Compound & Space group & expt. & Method & Result \\
\hline
Heusler AlAu2Sc & - & - & DFT-r2SCAN & ρ 11.01 g/cm3; E_hull (compound itself excluded from the hull) 30 meV atom⁻¹; E_coh per atom 4.35 eV/atom; D(EF) 0.44 per eV per atom \\
Al2Ti5C2N & R-3m & - & DFT-r2SCAN & ρ 4.28 g/cm3; E_hull (compound itself excluded from the hull) 7 meV atom⁻¹; E_coh per atom 6.10 eV/atom; D(EF) 0.41 per eV per atom \\
brownmillerite-type In2Sr2O5 & - & - & DFT-r2SCAN & ρ 5.73 g/cm3; E_hull (compound itself excluded from the hull) 46 meV atom⁻¹; E_coh per atom 4.85 eV/atom \\
CaGeO3 wollastonite & P-1 & density = 3.75 g/cm³ (wollastonite type) & DFT-r2SCAN & ρ 3.69 g/cm3; E_hull (compound itself excluded from the hull) 12 meV atom⁻¹; E_coh per atom 5.42 eV/atom \\